Simulation summary

monoclinic Ge10SiC [Cm], neutral V_Ge (site 4 of 10), 36-atom supercell, elemental reference states by PET-MAD-S 1.6 (machine-learned potential) -> formation energy 2.3 eV
orthorhombic intermetallic Ta2Ru3Pd3 [Pmmm], Ag_Pd (next to 2 Pd, 6 Ru and 4 Ta), substitution level 1/12 by r²SCAN -> density of states within about 0.4 eV of the Fermi level 0.681 states/eV per atom